compound  symmetry  case  theory  ionization potential [eV]
GaAl3Sb4  R3m  (11-20) surface, 11.0 Å film  LDA  4.8
BiSb3Se2Te2S2  -  two-dimensional crystal  GGA-PBEsol  5.2
Al2AsBi  R3m  (11-20) surface, 8.6 Å film  r²SCAN  4.9
HfTiO4  P21/m  (010) surface, 7.3 Å film  HSEsol  8.5